Within harmonic transition-state theory on r2SCAN+rVV10//rev-vdW-DF2, Zn(C₂H₅)F* dissociation into ZnF* and C₂H₅* on Rh(111) (remark: the same calculation in rev-vdW-DF2 missed its lab check on barriers; the saddle is mainly another motion than the bond's breaking; the slab's lower magnetic state isn't used) is found to have a log10 of the forward rate constant in s⁻¹ (200 °C) of 10.2, a log10 of the forward rate constant in s⁻¹ (300 °C) of 10.6, a log10 of the forward rate constant in s⁻¹ (400 °C) of 10.9, a log10 of the backward rate constant in s⁻¹ (300 °C, per site at unit coverages) of 5.6 and a log10 of the reaction probability per collision from the gas (300 °C) of 0.0. Within harmonic transition-state theory on rev-vdW-DF2, the reaction dmap* + H2O* → Hdmap* + OH* on Ni(111) (Hdmap: 1-dimethylamino-2-propanol, dmap: 1-dimethylamino-2-propoxide) (remark: this method missed its lab check on barriers) is found to have a log10 of the forward rate constant in s⁻¹ (200 °C, per site at unit coverages) of 7.0, a log10 of the forward rate constant in s⁻¹ (300 °C, per site at unit coverages) of 7.7, a log10 of the forward rate constant in s⁻¹ (400 °C, per site at unit coverages) of 8.2 and a log10 of the backward rate constant in s⁻¹ (300 °C, per site at unit coverages) of 11.3. CHCCH* dissociation into CHC* and CH* on Mo(321) was studied in harmonic transition-state theory on optB88-vdW//rev-vdW-DF2 (remark: the same calculation in rev-vdW-DF2 missed its lab check on barriers), where its log10 of the forward rate constant in s⁻¹ (200 °C) equals 5.8, its log10 of the forward rate constant in s⁻¹ (300 °C) equals 7.1, its log10 of the forward rate constant in s⁻¹ (400 °C) equals 8.1 and its log10 of the backward rate constant in s⁻¹ (300 °C, per site at unit coverages) equals 2.3. Within harmonic transition-state theory on optB88-vdW//rev-vdW-DF2, the conversion of adsorbed Al(CH₃)₂Cl and adsorbed TiCl₄ into adsorbed Al(CH₃)₂Cl₂ and adsorbed TiCl₃ on Al-terminated Al₃Ti(110) (remark: the same calculation in rev-vdW-DF2 missed its lab check on barriers; an adsorbate has partly split; close to its periodic image, so may depend on the cell's size) is found to have a log10 of the forward rate constant in s⁻¹ (200 °C, per site at unit coverages) of 1.5, a log10 of the forward rate constant in s⁻¹ (300 °C, per site at unit coverages) of 3.4 and a log10 of the forward rate constant in s⁻¹ (400 °C, per site at unit coverages) of 4.7. the elementary step SiH₂Br₂* + * → SiHBr₂* + H* on tetragonal MoSi₂(112) with Si termination was studied in harmonic transition-state theory on r2SCAN+rVV10//rev-vdW-DF2 (remark: the same calculation in rev-vdW-DF2 missed its lab check on barriers), where its log10 of the forward rate constant in s⁻¹ (200 °C) equals 8.3, its log10 of the forward rate constant in s⁻¹ (300 °C) equals 9.0, its log10 of the forward rate constant in s⁻¹ (400 °C) equals 9.4, its log10 of the backward rate constant in s⁻¹ (300 °C, per site at unit coverages) equals -2.5 and its log10 of the reaction probability per collision from the gas (300 °C) equals -3.5. the reaction dmbd* + O* → CH3C(CH2)C(CH2)CH2* + OH* on Ru(10-15) (dmbd: 2,3-dimethylbutadiene) was studied in harmonic transition-state theory on rev-vdW-DF2 (remark: this method missed its lab check on barriers), where its log10 of the forward rate constant in s⁻¹ (200 °C, per site at unit coverages) equals -4.5, its log10 of the forward rate constant in s⁻¹ (300 °C, per site at unit coverages) equals -1.5, its log10 of the forward rate constant in s⁻¹ (400 °C, per site at unit coverages) equals 0.6 and its log10 of the backward rate constant in s⁻¹ (300 °C, per site at unit coverages) equals 0.1. Within harmonic transition-state theory on optB88-vdW//rev-vdW-DF2, the reaction Ir(C2H4)2(acac)* → Ir(C2H4)2* + acac* on Ir(111) (acac: acetylacetonate) (remark: the same calculation in rev-vdW-DF2 missed its lab check on barriers; it probably has a faster way to split; DFT didn't follow the whole path) is found to have a log10 of the forward rate constant in s⁻¹ (200 °C) of 8.7, a log10 of the forward rate constant in s⁻¹ (300 °C) of 9.5, a log10 of the forward rate constant in s⁻¹ (400 °C) of 10.1, a log10 of the backward rate constant in s⁻¹ (300 °C, per site at unit coverages) of 4.2 and a log10 of the reaction probability per collision from the gas (300 °C) of 0.0. the reaction dmap* → CH3N(CH3)CHCH(CH3)O* + H* on Si-terminated NiSi2(111) (dmap: 1-dimethylamino-2-propoxide) was studied in harmonic transition-state theory on RPBE//rev-vdW-DF2 (remark: the barrier may be too low, as DFT didn't follow the whole path), where its log10 of the forward rate constant in s⁻¹ (200 °C) equals 4.5, its log10 of the forward rate constant in s⁻¹ (300 °C) equals 6.3, its log10 of the forward rate constant in s⁻¹ (400 °C) equals 7.5 and its log10 of the backward rate constant in s⁻¹ (300 °C, per site at unit coverages) equals 8.4. the surface step HF(ads) → F(ads) + H(ads) on C54-phase TiSi₂(111) with Si termination was studied in harmonic transition-state theory on RPBE//rev-vdW-DF2, where its log10 of the forward rate constant in s⁻¹ (200 °C) equals 7.4, its log10 of the forward rate constant in s⁻¹ (300 °C) equals 8.1, its log10 of the forward rate constant in s⁻¹ (400 °C) equals 8.5, its log10 of the backward rate constant in s⁻¹ (300 °C, per site at unit coverages) equals -0.2 and its log10 of the reaction probability per collision from the gas (300 °C) equals -5.4. the reaction Ti(HF)(NH)F* → Ti(NH)F* + HF* on N/Ti-terminated TiN(100) was studied in harmonic transition-state theory on rev-vdW-DF2 (remark: this method missed its lab check on barriers; freeing the products takes more than this barrier; a reactant or product has no intact minimum), where its log10 of the forward rate constant in s⁻¹ (200 °C) equals 10.7, its log10 of the forward rate constant in s⁻¹ (300 °C) equals 11.1 and its log10 of the forward rate constant in s⁻¹ (400 °C) equals 11.4. the reaction Ta((CH3)3CN)* → Ta(CH3C(CH2)(CH3)N)* + H* on Al-terminated Al3Ta(110) was studied in harmonic transition-state theory on rev-vdW-DF2 (remark: this method missed its lab check on barriers; the barrier may be too low, as DFT didn't follow the whole path), where its log10 of the forward rate constant in s⁻¹ (200 °C) equals 4.3, its log10 of the forward rate constant in s⁻¹ (300 °C) equals 5.7, its log10 of the forward rate constant in s⁻¹ (400 °C) equals 6.6 and its log10 of the backward rate constant in s⁻¹ (300 °C, per site at unit coverages) equals 10.4. Within harmonic transition-state theory on r2SCAN+rVV10//rev-vdW-DF2, IrH(PF₃)₃* → IrH(PF₃)₂* + PF₃* on Si-terminated IrSi(011) (b < a < c) (remark: the same calculation in rev-vdW-DF2 missed its lab check on barriers) is found to have a log10 of the forward rate constant in s⁻¹ (200 °C) of 2.2, a log10 of the forward rate constant in s⁻¹ (300 °C) of 4.2, a log10 of the forward rate constant in s⁻¹ (400 °C) of 5.6 and a log10 of the backward rate constant in s⁻¹ (300 °C, per site at unit coverages) of -4.9. Within harmonic transition-state theory on optB88-vdW//rev-vdW-DF2, the reaction Ni(Cp)* → Ni* + (Cp)* on Al/Ni-terminated NiAl(110) (remark: the same calculation in rev-vdW-DF2 missed its lab check on barriers) is found to have a log10 of the forward rate constant in s⁻¹ (200 °C) of -5.3, a log10 of the forward rate constant in s⁻¹ (300 °C) of -2.2, a log10 of the forward rate constant in s⁻¹ (400 °C) of 0.0 and a log10 of the backward rate constant in s⁻¹ (300 °C, per site at unit coverages) of 10.8. the bond-breaking step that turns adsorbed CH₃CO into adsorbed CH₃C plus oxygen adatom on Al/Rh-terminated RhAl(110) was studied in harmonic transition-state theory on r2SCAN+rVV10//rev-vdW-DF2 (remark: the same calculation in rev-vdW-DF2 missed its lab check on barriers), where its log10 of the forward rate constant in s⁻¹ (200 °C) equals -0.2, its log10 of the forward rate constant in s⁻¹ (300 °C) equals 2.0, its log10 of the forward rate constant in s⁻¹ (400 °C) equals 3.5 and its log10 of the backward rate constant in s⁻¹ (300 °C, per site at unit coverages) equals 1.5. Within harmonic transition-state theory on RPBE//rev-vdW-DF2, the reaction Al(C2H5)I* → Al(C2H5)* + I* on Al-terminated γ-TiAl(110) is found to have a log10 of the forward rate constant in s⁻¹ (200 °C) of 11.9, a log10 of the forward rate constant in s⁻¹ (300 °C) of 12.0, a log10 of the forward rate constant in s⁻¹ (400 °C) of 12.1 and a log10 of the backward rate constant in s⁻¹ (300 °C, per site at unit coverages) of 11.4. Within harmonic transition-state theory on rev-vdW-DF2, the loss of one H atom from adsorbed CH₃C(CH₂)CH₃ to the Cu(111) surface, leaving CH₃C(CH₂)CH₂* and H* (remark: this method missed its lab check on barriers) is found to have a log10 of the forward rate constant in s⁻¹ (200 °C) of 2.3, a log10 of the forward rate constant in s⁻¹ (300 °C) of 4.1, a log10 of the forward rate constant in s⁻¹ (400 °C) of 5.3, a log10 of the backward rate constant in s⁻¹ (300 °C, per site at unit coverages) of 8.0 and a log10 of the reaction probability per collision from the gas (300 °C) of -7.6. the reaction ScCp2Cl* → ScCp2* + Cl* on Al/Sc-terminated Al3Sc(111) was studied in harmonic transition-state theory on r2SCAN+rVV10//rev-vdW-DF2 (remark: the same calculation in rev-vdW-DF2 missed its lab check on barriers), where its log10 of the forward rate constant in s⁻¹ (200 °C) equals 9.9, its log10 of the forward rate constant in s⁻¹ (300 °C) equals 10.4, its log10 of the forward rate constant in s⁻¹ (400 °C) equals 10.7, its log10 of the backward rate constant in s⁻¹ (300 °C, per site at unit coverages) equals 10.3 and its log10 of the reaction probability per collision from the gas (300 °C) equals 0.0. the reaction SiHBr2* → SiHBr* + Br* on Si-terminated Mo3Si(110) was studied in harmonic transition-state theory on RPBE//rev-vdW-DF2, where its log10 of the forward rate constant in s⁻¹ (200 °C) equals 13.0, its log10 of the forward rate constant in s⁻¹ (300 °C) equals 12.9, its log10 of the forward rate constant in s⁻¹ (400 °C) equals 12.8 and its log10 of the backward rate constant in s⁻¹ (300 °C, per site at unit coverages) equals 10.5. the reaction CHCCHCHC* → CCHCHC* + CH* on Si-terminated NbSi2(10-12) was studied in harmonic transition-state theory on r2SCAN+rVV10//rev-vdW-DF2 (remark: the same calculation in rev-vdW-DF2 missed its lab check on barriers; the saddle has no imaginary mode on a rigid slab; the barrier may be too low, as DFT didn't follow the whole path), where its log10 of the forward rate constant in s⁻¹ (200 °C) equals -4.4, its log10 of the forward rate constant in s⁻¹ (300 °C) equals -1.3, its log10 of the forward rate constant in s⁻¹ (400 °C) equals 0.8 and its log10 of the backward rate constant in s⁻¹ (300 °C, per site at unit coverages) equals -6.0. Within harmonic transition-state theory on optB88-vdW//rev-vdW-DF2, MoNF₃* dissociation to MoF₃* and N* on β-Mo₂N(001) (Mo/N termination) (remark: the same calculation in rev-vdW-DF2 missed its lab check on barriers) is found to have a log10 of the forward rate constant in s⁻¹ (200 °C) of -6.8, a log10 of the forward rate constant in s⁻¹ (300 °C) of -3.2, a log10 of the forward rate constant in s⁻¹ (400 °C) of -0.6 and a log10 of the backward rate constant in s⁻¹ (300 °C, per site at unit coverages) of 0.8. the CH₃N(C)CCHN(CH₂)CH₂* → CH₂N(CH₂)CHC* + CH₃NC* step on the Ni-terminated (100) facet of δ-Ni₂Si, indexed with b < a < c was studied in harmonic transition-state theory on r2SCAN+rVV10//rev-vdW-DF2 (remark: the same calculation in rev-vdW-DF2 missed its lab check on barriers), where its log10 of the forward rate constant in s⁻¹ (200 °C) equals 2.9, its log10 of the forward rate constant in s⁻¹ (300 °C) equals 4.8, its log10 of the forward rate constant in s⁻¹ (400 °C) equals 6.2 and its log10 of the backward rate constant in s⁻¹ (300 °C, per site at unit coverages) equals 0.9. Within harmonic transition-state theory on RPBE//rev-vdW-DF2, surface decomposition of CH₃CHCH₂* to CH₃CHCH* + H* on the Al termination of RuAl(100) is found to have a log10 of the forward rate constant in s⁻¹ (200 °C) of 0.6, a log10 of the forward rate constant in s⁻¹ (300 °C) of 2.7, a log10 of the forward rate constant in s⁻¹ (400 °C) of 4.2, a log10 of the backward rate constant in s⁻¹ (300 °C, per site at unit coverages) of 2.8 and a log10 of the reaction probability per collision from the gas (300 °C) of -12.6. the bond-breaking step that turns adsorbed SiI₂ into adsorbed SiI plus iodine adatom on Ni/Si-terminated NiSi(111) was studied in harmonic transition-state theory on optB88-vdW//rev-vdW-DF2 (remark: the same calculation in rev-vdW-DF2 missed its lab check on barriers; the surface itself rearranges; a bond is so stretched that an adsorbate may be little more than its pieces; the saddle has no imaginary mode on a rigid slab; the barrier may be too low, as DFT didn't follow the whole path), where its log10 of the forward rate constant in s⁻¹ (200 °C) equals 11.6, its log10 of the forward rate constant in s⁻¹ (300 °C) equals 11.7 and its log10 of the forward rate constant in s⁻¹ (400 °C) equals 11.8. TiCl₂* → TiCl* + Cl* on Si-terminated TiSi(210) (b < c < a) was studied in harmonic transition-state theory on r2SCAN+rVV10//rev-vdW-DF2 (remark: the same calculation in rev-vdW-DF2 missed its lab check on barriers), where its log10 of the forward rate constant in s⁻¹ (200 °C) equals 2.6, its log10 of the forward rate constant in s⁻¹ (300 °C) equals 4.4, its log10 of the forward rate constant in s⁻¹ (400 °C) equals 5.7 and its log10 of the backward rate constant in s⁻¹ (300 °C, per site at unit coverages) equals 12.8.